First-principles data

Task: estimate the PBE result for Co2IrPtSi4 (#6) (2 + 2 superlattice).
Answer: energy of formation -0.62 eV/atom

Task: estimate the PBE+D3(BJ) result for Se4TiZr (#164).
Answer: elastic constant C33 55.05 GPa, elastic constant C44 18.03 GPa and Poisson's ratio (Hill average) 0.209

Q: What does PBEsol give for CdMg2S4Zn (#12)?
A: The energy of formation is -0.99 eV/atom.

Q: What does PET-MAD-S 1.6 (machine-learned potential) give for HfTiWMoSi4 (Pm) (2 + 2 superlattice) (remark: doubtful: it relaxed to a cell whose proportions differ from the given one's by over 8%)?
A: The energy of formation is -0.28 eV/atom.

Task: estimate the PBE result for Na2BiSbS3Te (Cm) (3 + 3 superlattice).
Answer: volume 26.2 Å³/atom

Task: estimate the vdW-DF-cx result for an atomically thin sheet of SSeW (two layers, parallel, S over W) (remark: doubtful).
Answer: ionization energy 4.54 eV

Task: estimate the MACE-MPA-0 (machine-learned potential) result for Ga2Al2SiCO2 (P3m1) (1 + 1 superlattice).
Answer: volume 14.5 Å³/atom

Q: What does PBE+SOC give for C4MoSi2W (#156) (2 + 2 superlattice)?
A: The theoretical band gap is 0.00 eV.